DFT results

hybrid DFT (HSE06) run on magnesium monoxide, lithium–nitrogen defect pair (Li_Mg–N_O), charge +1, spin 1/2, about C1 symmetry, nucleus: N with 1 O at 1.44 Å, 1 Li at 1.90 Å and 3 Mg at 2.01 to 2.32 Å, part of the defect and with the most spin (remark: this charge is never the stable one) finished: ¹⁴N A-tensor eigenvalue of smallest magnitude = -12.8 MHz, intermediate-magnitude principal value of the ¹⁴N hyperfine tensor = -14.1 MHz, largest-magnitude principal value of the ¹⁴N hyperfine tensor = 98.6 MHz, part of the ¹⁴N hyperfine constant a_iso due to core-electron spin polarization = -36.5 MHz
hybrid DFT (HSE06) run on aluminium nitride, calcium–vacancy defect pair (Ca_Al–Va_N), charge +1, spin 1/2, about Cs symmetry, nucleus: N with 4 Al at 1.82 to 1.90 Å, 1.82 Å from the atom with the most spin, mean of 2 alike finished: ¹⁴N A-tensor eigenvalue of smallest magnitude = 4.81 MHz, intermediate-magnitude principal value of the ¹⁴N hyperfine tensor = 4.85 MHz, largest-magnitude principal value of the ¹⁴N hyperfine tensor = 9.83 MHz, part of the ¹⁴N hyperfine constant a_iso due to core-electron spin polarization = -1.46 MHz
hybrid DFT (HSE06) run on gallium mononitride, aluminum–fluorine defect pair (Al_Ga–F_N), charge +1, spin 1/2, about Cs symmetry, nucleus: N with 4 Ga at 1.94 to 1.95 Å, 1.94 Å from the atom with the most spin, mean of 2 alike (remark: this charge is never the stable one) finished: ¹⁴N A-tensor eigenvalue of smallest magnitude = 16.4 MHz, intermediate-magnitude principal value of the ¹⁴N hyperfine tensor = 16.5 MHz, largest-magnitude principal value of the ¹⁴N hyperfine tensor = 23.2 MHz, part of the ¹⁴N hyperfine constant a_iso due to core-electron spin polarization = -1.87 MHz
hybrid DFT (HSE06) run on c-boron nitride, carbon–vacancy defect pair (C_B–Va_B), charge +1, spin 3/2, about Cs symmetry, nucleus: N with 3 B at 1.52 to 1.53 Å, 2.81 Å from the atom with the most spin, mean of 2 alike finished: ¹⁴N A-tensor eigenvalue of smallest magnitude = 5.08 MHz, intermediate-magnitude principal value of the ¹⁴N hyperfine tensor = 5.15 MHz, largest-magnitude principal value of the ¹⁴N hyperfine tensor = 39.9 MHz, part of the ¹⁴N hyperfine constant a_iso due to core-electron spin polarization = -11.7 MHz
hybrid DFT (HSE06) run on monoclinic indium gallium zinc oxide (P2/m), nitrogen–vacancy defect pair (N_O–Va_In), Ga and Zn ordered in rows, charge +1, spin 1/2, on the In site with 6 O at a mean 2.19 Å and the O site with 1 Ga and 3 In at a mean 2.15 Å, about C1 symmetry, nucleus: N with 2 O at 1.37 to 1.38 Å, part of the defect and with the most spin finished: ¹⁴N A-tensor eigenvalue of smallest magnitude = 0.29 MHz, intermediate-magnitude principal value of the ¹⁴N hyperfine tensor = 2.50 MHz, largest-magnitude principal value of the ¹⁴N hyperfine tensor = 132 MHz, part of the ¹⁴N hyperfine constant a_iso due to core-electron spin polarization = -42.5 MHz
hybrid DFT (HSE06) run on baddeleyite-type hafnium(IV) oxide, nitrogen–zirconium defect pair (N_O–Zr_Hf), charge +2, spin 1/2, on the O site with 3 Hf at a mean 2.08 Å, about C1 symmetry, nucleus: N with 1 O at 1.38 Å, 1 Zr at 2.15 Å and 1 Hf at 2.24 Å, part of the defect and with the most spin finished: ¹⁴N A-tensor eigenvalue of smallest magnitude = -4.69 MHz, intermediate-magnitude principal value of the ¹⁴N hyperfine tensor = -7.40 MHz, largest-magnitude principal value of the ¹⁴N hyperfine tensor = 114 MHz, part of the ¹⁴N hyperfine constant a_iso due to core-electron spin polarization = -40.1 MHz
hybrid DFT (HSE06) run on cubic yttrium sesquioxide (Ia-3), aluminum–nitrogen defect pair (Al_Y–N_O), charge 0, spin 1/2, on the Y site with 6 O at a mean 2.28 Å, about C1 symmetry, nucleus: N with 1 Al at 1.95 Å and 3 Y at 2.46 to 2.56 Å, part of the defect and with the most spin finished: ¹⁴N A-tensor eigenvalue of smallest magnitude = -17.6 MHz, intermediate-magnitude principal value of the ¹⁴N hyperfine tensor = -18.4 MHz, largest-magnitude principal value of the ¹⁴N hyperfine tensor = 92.7 MHz, part of the ¹⁴N hyperfine constant a_iso due to core-electron spin polarization = -37.7 MHz